formula; symmetry; system; theory; remark; result
trigonal Zn6S5Te; P3m1, no. 156; Cl incorporated on the S sublattice (Cl(S)) (site 4 of 5), substitution level 1/20; LDA; doubtful; "total spin moment ms of the cell 0.114 μ_B; highest spin moment of any atom 0.014 μ_B"
PtSSe; -; atomically thin sheet; optB88-vdW; doubtful; valence band maximum below the vacuum level 6.53 eV
BiSb3Se6; Cm; neutral Bi-on-Sb antisite (site 3 of 3), 30-atom cell; HSE06; -; "computed widest gap in the density of states around EF 0.448 eV; computed energy of the lowest unoccupied state relative to the highest occupied state 0.448 eV"
hcp Ru; P63/mmc; (10-10) surface, 11.6 Å film; PBEsol; -; average DOS within approximately ±0.2 eV of the Fermi level 1.153 states/eV per atom